Calculated properties

With r2SCAN+rVV10, we obtain for Tl2TbHoS4 in P2/m a distance to the next valence band of 0.82 eV.
Calculations on Cs2TlInCl4 in P2/m with r2SCAN+rVV10 yield a distance to the next valence band of 0.74 eV.